DFT results

HfScAg8 [P4/m] by WC → calculated E_gap 0.00 eV
V2AlC MAX phase [P63/mmc], -1% uniaxial strain along [11-20] by GGA-PBEsol → frequency of the lowest Γ-point optical mode (negative values denote imaginary frequencies) 110.4 cm-1